With MACE-MPA-0 (machine-learned potential), we obtain for Ta4CrFe3 (I4/mmm) (I4/mmm order with 42% unlike pairs) a volume of 14 Å^3/atom.